Computed values

Q: What does rev-vdW-DF2 give for the band of the antisymmetric C-H stretch of CH3 bonded to Si (5 modes per cell) at the reacting site after the step SiMe3Cl → SiMe3* + Cl* on adsorbate-free α-Al2O3(0001) (in-plane cell area of 1.4 nm²) (remark: other bonds also changed, which the equation doesn't show; the product may have lower forms)?
A: The average interatomic distance in the bonds that stretch is 1.101 Å.

Task: estimate the DFT (PBEsol) result for the band of the O-H stretch of weakly hydrogen-bonded OH bonded to Hf and Si (one mode per cell) at the reacting site after the step Si-O-H* + HfCl4 → Si-O-HfCl3* + HCl (earlier: SiCl4 binds at O-H and loses Cl as HCl, then H2O replaces the grafted group's Cl with OH, releasing HCl (three times)) on low-cristobalite SiO2(101) (single-silanol coverage: 4.9 nm⁻²) (in-plane cell area of 1.6 nm²) (remark: the product may have lower forms).
Answer: average interatomic distance in the bonds that stretch 0.988 Å

Task: estimate the DFT (PBEsol) result for the band of the Mo-O stretch of O bonded to Co and Mo (one mode per cell) at the reacting site after the step MoO2Cl2 → MoO2Cl* + Cl* on Co(0001) with no preadsorbed species (in-plane cell area of 0.8 nm²) (remark: the product may have lower forms).
Answer: average interatomic distance in the bonds that stretch 1.768 Å

Task: estimate the rev-vdW-DF2 result for the band of the O-C stretch of CH bonded to two C and O (mixed with the C-C stretch of CH3 bonded to C; one mode per cell) at the reacting site after the step O-AlMe(OiPr)* + H2O → O-Al(OH)(OiPr)* + CH4 (earlier: AlMe2(OiPr) monomer binds at O-H and loses Me as CH4) on InGaZnO4 (amorphous, surface OH: 6.9 nm⁻²) (in-plane cell area of 1.2 nm²) (remark: one small patch, and a learned potential made the glass; the product may have lower forms).
Answer: average interatomic distance in the bonds that stretch 1.469 Å

Q: What does r2SCAN+rVV10 give for the band of the Al-N stretch of NH2 bonded to Al (mixed with the motion of the slab's own bonds; rock of NH2 bonded to Al; 4 modes per cell) at the reacting site before the step N-H* + Hf(NMe2)4 → N-Hf(NMe2)3* + HNMe2 on AlN(10-10), with one NH2 on each top Al and one H on each top N (0.9 nm² cell)?
A: The average interatomic distance in the bonds that stretch is 1.829 Å, the Cartesian spring constant between the bonded atoms along the internuclear axis is 15.4 eV/Å² and the participation of the named motion in the band is 70 %.

Q: What does rev-vdW-DF2 give for the band of the antisymmetric Hf-O stretch of OH bonded to two Hf (3 modes per cell) at the reacting site before the step O-H* + (O)2HfCl2* → (O)3HfCl* + HCl (earlier: HfCl4 binds at O-H and loses Cl as HCl, then the grafted group loses Cl as HCl to another O-H; one surface proton had also moved) on OH-terminated monoclinic HfO2(001) (7.6 bridging OH nm⁻²) (in-plane cell area of 1.1 nm²)?
A: The average interatomic distance in the bonds that stretch is 2.151 Å.

Q: What does rev-vdW-DF2 give for the band of the antisymmetric Ga-C stretch of CH3 bonded to Ga (one mode per cell) at the reacting site after the step Ga(CH3)3(g) → Ga(CH3)2* + CH3* (at two bonded surface atoms (bare Si and bare Si)) on Si(110) with adsorbed H covering the rest of the surface (in-plane cell area of 1.3 nm²) (remark: the product may have lower forms)?
A: The average interatomic distance in the bonds that stretch is 1.982 Å.

Q: What does r2SCAN+rVV10 give for the band of the symmetric B-F stretch of F bonded to B (one mode per cell) at the reacting site before the step F* + BF2* → BF3 (earlier: BF3 dissociates at its bond to F) on bare Ir(111) (1.0 nm² cell)?
A: The average interatomic distance in the bonds that stretch is 1.324 Å and the Cartesian spring constant between the bonded atoms along the internuclear axis is 32.4 eV/Å².

Q: What does rev-vdW-DF2 give for the band of the Al-C stretch of CH3 bonded to Al (one mode per cell) at the reacting site after the step SiMe3* → SiMe2* + Me* (earlier: SiMe3(NMe2) dissociates at its bond to NMe2) on Al(111) with no preadsorbed species (in-plane cell area of 1.1 nm²) (remark: the product may have lower forms)?
A: The average interatomic distance in the bonds that stretch is 1.994 Å.

Q: What does DFT (PBEsol) give for the band of the Hf-O stretch of O bonded to Hf and Zr (one mode per cell) at the reacting site before the step O-HfCl3* + H2O → O-HfCl2(OH)* + HCl (earlier: HfCl4 binds at O-H and loses Cl as HCl) on hydroxylated monoclinic ZrO2(-111), with 4.5 bridging OH per nm² (1.3 nm² cell)?
A: The average interatomic distance in the bonds that stretch is 1.896 Å.

Q: What does r2SCAN+rVV10 give for the band of the symmetric Ta-C stretch of CH bonded to two C and two Ta (the lower in wavenumber of 2 such; 2 modes per cell) at the reacting site after the step RuCp2 → Ru(C5H5)* + C5H5* on bare Ta(110) (1.2 nm² cell) (remark: the product may have lower forms)?
A: The average interatomic distance in the bonds that stretch is 2.418 Å, the Cartesian spring constant between the bonded atoms along the internuclear axis is 3.1 eV/Å² and the participation of the named motion in the band is 57 %.

Q: What does DFT (PBEsol) give for the band of the symmetric C-H stretch of CH3 bonded to three Ru (one mode per cell) at the reacting site after the step SiMe3* → SiMe2* + Me* (earlier: SiMe3(NMe2) dissociates at its bond to NMe2) on Ru(0001) with no preadsorbed species (in-plane cell area of 1.0 nm²) (remark: the product may have lower forms)?
A: The average interatomic distance in the bonds that stretch is 1.133 Å.